HSE06 hybrid DFT gives the Ca<sub>4</sub>Au<sub>2</sub>Ge (10-11) surface in R-3m, no. 166 (12.9 Å thick film) a workfunction of 2.69 eV.
r2SCAN meta-GGA gives a slab cut parallel to the (001) plane of ZnInGa (≈12-Å-thick layer with the outermost Ga substituted by Pb, indices in the ordered crystal's lattice basis) a workfunction of 3.89 eV.